DFT results

When I bound to the Ti vacancy in titanium monosilicide (TiSi) (Pnma, No. 62) is calculated with r2SCAN+rVV10 on rescaled r2SCAN geometries (remark: not checked against measurements; the lowest interstitial has a host atom off its site, which may take a high barrier to reach; in the undisturbed crystal it would dissolve less, bind to vacancies much more strongly and perhaps move faster; the small cell strains the interstitial, raising its energy), the base-10 logarithm of the number of vacancies per host atom needed to bind half of the iodine atoms at 100 °C is -74.1, the base-10 logarithm of the number of vacancies per host atom needed to bind half of the iodine atoms at 400 °C is -41.0 and the base-10 logarithm of the number of vacancies per host atom needed to bind half of the iodine atoms at 800 °C is -25.6.

We ran TASK on Zn substituting for Al near the a-Al2O3/a-In3GaZn2O8 interface (d = 0.3 Å from interface 1 into a-In3GaZn2O8, local coordination 5 × O) (remark: one site in one model; a metastable level in HSE06; the glass itself may hold the carrier; the same calculation in HSE06 missed its lab check) and found that its thermodynamic transition level ε(0/-1) relative to the valence band maximum of amorphous In3GaZn2O8 is 0.06 eV.

When a B_O center in tetragonal germanium dioxide is calculated with r2SCAN with HSE06 band edges (remark: the host's gap may be too narrow), the transition level (3+/+) above Ev is 3.00 eV and the transition level (3+/+) below Ec is 0.75 eV.

When a Ga_Ti center in tausonite (strontium titanate) is calculated with hybrid DFT (HSE06) (remark: the host's gap is unsure; set by a bond between the host's own atoms, which hardly bind the guest; not checked against measurements), the transition level (+/−) above Ev is 0.60 eV and the transition level (+/−) below Ec is 2.74 eV.

When the S_C-S_C associate in diamond (carbon) (charge +1, spin 1/2, about C2h symmetry, nucleus: C with 4 C at 1.51 to 1.56 Å, 2.56 Å from the atom with the most spin, mean of 4 alike) is calculated with DD-PBE0 on HSE06 geometries, the carbon-13 contact hyperfine coupling is 9.59 MHz, the axial component b of the carbon-13 hyperfine tensor (A∥ = a + 2b) is 1.64 MHz and the spin density integrated over the atom's Voronoi cell is 0.013 electrons.

We ran DFT (r2SCAN) on polar orthorhombic (Pca21) HfO2 with Ba on 3.12% of the cation sites and Nb on 6.25% of the cation sites (stress-free, one quasi-random Hf29Nb2BaO64 cell, uniform polarization reversal through the tetragonal structure) (remark: not checked against measurements) and found that its ΔE between final and initial polarization states, E_final − E_initial, with dopants kept on their original sites is -8.0 meV per formula unit and its spontaneous polarization Ps (half the switched charge along c) is 51.5 μC/cm².

We ran RPBE at r2SCAN's lattice on the Na_Sn-H_i associate in alpha-tin monoxide (charge 0, C1 symmetry, local vibrational mode: the highest of 3, mainly a stretch of O-H) and found that its ω_harm is 3326 cm^-1.

When the etch step (*Si)(*SiH)2Si• + PF5(g) → (*Si)(*SiH)2SiF + PF4(g) (the dangling bond taking F from PF5) on Si(110) with a monolayer of H (one on each outermost Si atom) (cell area 1.25 nm²) is calculated with rev-vdW-DF2//r2SCAN+rVV10 (remark: r2SCAN+rVV10 missed its lab check on barriers; semilocal DFT tends to lower or remove radicals' barriers), the E(TS) − E(adsorbed reactants) is 0.36 eV, the barrier height relative to the separated reactants is 0.14 eV, the backward barrier from the surface-bound products is 0.78 eV and the overall energy barrier (largest increase from any state to a subsequent one, including desorption) is 0.36 eV.

When the first transition state in the aqueous cleavage of the Ge-O bond of Ge(GeH3)2(OH)-OGeH3 (a cluster model of germanium's native oxide) by HCl (3 further explicit waters, etchant at 1 mol/L, its parts already together, associative path; at this point: Ge-Cl forms and H transfer) is calculated with B3LYP-D4/C-PCM, the Ge–O distance to the leaving group is 1.901 Å, the imaginary frequency magnitude is 503 cm^-1, the forming Ge–Cl bond distance is 2.984 Å and the attack angle relative to the bond to the leaving group is 168 deg.

When the Al_Hf-Al_Hf associate in m-hafnium oxide (charge -1, spin 1/2, about C1 symmetry, nucleus: Hf with 7 O at 2.09 to 2.24 Å, 3.38 Å from the atom with the most spin) is calculated with DD-PBE0 on HSE06 geometries (remark: this charge is never the stable one; the isotropic part lacks core polarization), the A_iso(¹⁷⁷Hf) is -4.48 MHz and the ¹⁷⁷Hf anisotropic hyperfine parameter b (A∥ = a + 2b) is -0.18 MHz.

We ran ωB97X-D3(BJ) on the gas-phase oxidative addition Ru(cymene) + H2S → RuH(cymene)(SH) (cymene: p-cymene) and found that its bond distance d(S–H) (reactant 2, reacting bond) is 1.34 Å, its BO_Mayer(S–H) of the reacting bond in reactant 2 is 0.99 and its Hirshfeld partial charge on the S atom of the second reactant is -0.13 e.

When vanadium replacing silicon in β-silicon nitride (charge -1, spin 1, about Cs symmetry, nucleus: Si with 4 N at 1.69 to 1.75 Å, 3.16 Å from the atom with the most spin, mean of 2 alike) is calculated with PBEsol on HSE06 geometries, the spin density integrated over the atom's Voronoi cell is 0.009 electrons.

When Hf on Ga's site near the interface of amorphous HfO2 on amorphous InGaZnO4 (2.9 Å into the amorphous InGaZnO4 from interface 1, at a site bonded to 4 O, Fermi level at the VBM of amorphous InGaZnO4, against hcp Hf and α-Ga) is calculated with HISS (remark: one site in one model; a hybrid's energy for a metal is a doubtful reference; not checked against measurements), the ΔHf (q = +1) is -8.05 eV.

We ran RPBE//r2SCAN+rVV10 on the etch step (*Ge)2GeCl2 → the surface without it + GeCl2(g) (GeCl2 leaving; once the site has reacted with 1 HCl) on Cl/Si0.5Ge0.5(100)-(2×1) at a coverage of one Cl on each dimer atom (at the Ge that starts bonded to Cl at 2.17, Cl at 2.18, Ge at 2.45 and Ge at 2.46 Å, whose 2.45 Å bond breaks, whose 2.46 Å bond breaks, 1.22 nm² cell) (remark: not checked against measurements; includes the strain of a crowded layer; one random arrangement of the alloy) and found that its E(adsorbed products) − E(reactants), before desorption is 0.15 eV.

When a Ga atom (bonded to 4 O; 3.08 Å from the defect) at an O vacancy holding two H (charge +2; as one H on metal and a hydroxyl; the missing O was bonded to 3 Ga; nearest metals Ga at 1.9 Å, Ga at 2.0 Å, Ga at 2.1 Å, Zn at 3.0 Å and Ga at 3.1 Å) in a-Ga-Zn-O (cation ratio Ga:Zn = 5:1) is calculated with HSE06 on r2SCAN geometries (remark: such values missed their lab check; a learned potential made the glass), the nuclear quadrupole coupling constant C_Q of ⁷¹Ga is 17.8 MHz.

We ran rev-vdW-DF2 on the band of the umbrella of CH3 bonded to Si (2 modes per cell) at the reacting site after the step SiMe3* → SiMe2* + Me* (earlier: SiMe3(NMe2) dissociates at its bond to NMe2) on bare ruthenium (0001) substrate (1.0 nm² surface cell) (remark: not checked against measurements; the product may have lower forms) and found that its per-cell infrared absorption intensity for light polarized normal to the surface is 6.0 km/mol.